DFT results

Within B2GP-PLYP-D3(BJ)//ωB97X-D3(BJ), the gas-phase dissociation EtNH2 → NH2CH2CH2 + H (parent molecule: ethylamine) (remark: not checked against measurements) is found to have a 0 K bond dissociation energy of 4.22 eV. a free-standing (100) film of 8 cation layers cut from tetragonal (P42/nmc) Hf0.5Zr0.5O2 (indexed on a 3.6 × 3.6 × 5.2 Å cell, Hf and Zr in alternate planes, with 4 H2O taken up on each face per 37 Å² cell) was studied in r2SCAN+rVV10 (remark: this method missed its lab check), where its surface energy per unit area (mean of both faces, relative to the crystal and free H2O at 0 K) equals -0.5 J m⁻². the gas-phase dissociation TiFCl3 → TiFCl2 + Cl was studied in B2GP-PLYP-D3(BJ)//ωB97X-D3(BJ) (remark: not checked against measurements), where its 0 K bond dissociation energy equals 3.98 eV. Within transition-state theory on optB88-vdW//r2SCAN+rVV10, the reaction Hf(NMe2)4 → Hf(NMe2)3* + NMe2* (Hf(NMe2)4 = tetrakis(dimethylamido)hafnium) at a full inhibitor layer of hexafluoroacetylacetone (enol) (bound by Hhfac → C5HO2F6* + ½ H2; 2.7 per nm²) on clean copper (111) surface (cell footprint 1.48 nm², gas pressure set to 10 Pa) (remark: not checked against measurements; from a constrained structure, not a true saddle; the inhibitors move aside, over an unknown barrier; with estimated vibrations) is found to have a log10(k/s⁻¹) from the adsorbed state at 250 °C of -9.2. gaseous SnBr3I⁺ (doublet, cation of: tribromoiodotin) was studied in ωB97X-D3(BJ), where its zero-point vibrational energy (ZPVE) equals 0.088 eV, its smallest harmonic wavenumber equals 47 cm^-1 and its highest harmonic vibrational frequency equals 338 cm^-1. Within HSE06, w-GaN with 25% Sc on the cation sublattice, ordered as complete columns parallel to c (variable-cell relaxation to zero stress, Ga36Sc12N48 supercell, single-domain state) (remark: not checked against measurements) is found to have a stiffness tensor element c11 of 307 GPa, a stiffness tensor element c12 of 140 GPa, a stiffness tensor element c13 of 116 GPa, a stiffness tensor element c33 of 287 GPa and a stiffness tensor element c44 of 85 GPa. Within r2SCAN, Mn_Mg in rock-salt MgO (lowest-energy configuration for each charge state) (remark: not checked against measurements) is found to have a (0/+) donor level above the valence band of 2.23 eV, a dε(+1/0)/dP, referenced to the VBM of 17 meV/GPa and a pressure dependence of the (+1/0) level depth below E_C, d(E_C − E_T)/dP of 44 meV/GPa. Within r2SCAN, an O atom (bonded to 2 In and 2 Zn; 3.61 Å from the defect) at interstitial H (charge -1; as a hydroxyl; nearest metals Ga at 2.5 Å, In at 2.7 Å, Zn at 3.0 Å, In at 3.4 Å and In at 3.5 Å) in amorphous InGaZnO4 (cooled at 270 K/ps) (remark: not checked against measurements; a learned potential made the glass; it may ionize in a larger cell; metals trap two of the electrons, and in HSE06 such forms are almost never as stable as charge +1; without the cell's charged background, about 0.2 eV higher per unit of positive charge; with the core hole its sign may differ) is found to have an O 1s binding energy shift in the initial-state approximation, relative to the O mean in the pristine film of -0.52 eV and an initial-state ΔBE(O 1s) vs. the same atom without the defect of 0.01 eV.